Computed values

* O vacancy with 2 N in place of 2 O beside it near the interface of amorphous Al2O3 on amorphous InGa3Zn2O8, 0.7 Å into the amorphous Al2O3 from interface 1: r²SCAN (remark: one site in one model; shallow levels aren't counted; includes a wider rearrangement of the stack) energetically favored charge state with the Fermi level at the top of the valence band of amorphous InGa3Zn2O8 4 e, stable charge state with the Fermi level at the conduction band minimum of a-InGa3Zn2O8 0.00 e
* oxygen vacancy (V_O) close to the interface between amorphous HfO2 and amorphous InGa3Zn2O8, 2.5 Å into the amorphous InGa3Zn2O8 from interface 1, at a site bonded to 2 Ga + 1 In: HSE06 (remark: one site in one model; shallow levels aren't counted; includes a wider rearrangement of the stack; a lower structure may be missing) energetically favored charge state with the Fermi level at the top of the valence band of amorphous InGa3Zn2O8 2 e, stable charge state with the Fermi level at the conduction band minimum of a-InGa3Zn2O8 0.00 e